Simulation summary

At the r²SCAN+rVV10 level, the reaction O(surface) + 2 HBr(g) → 2 Br(surface) + H2O(g) on Br-substituted m-HfO2(-111), initially bare, with 1.5 O per nm² removed and 2 Br added for each (1.31 nm^2 surface supercell) (remark: not checked against measurements) shows an integral reaction energy at this coverage, averaged from zero coverage of -2.38 eV and an average reaction energy from 0.8 per nm² to this coverage of -2.26 eV.